formula, system, functional, remark, ΔH(298 K) relative to separated reactants [kJ/mol]
product complex of the gas-phase protolysis CoCp2 + HCOOH → Co(HCOO)Cp + CpH, spin-1/2 state, r2SCAN-D4//ωB97X-D3(BJ), not checked against measurements, -3.8
an intermediate of the gas-phase silylation Rh(acac)(cod) + Si2H6 → Rh(SiH3)(cod) + SiH3OC(CH3)(CHC(CH3)(O)), "singlet, whose only reacting bonds are the old Rh-O and the new Rh-Si; acac: acetylacetonate, cod: 1,5-cyclooctadiene", r2SCAN-D4//ωB97X-D3(BJ), not checked against measurements, -34.8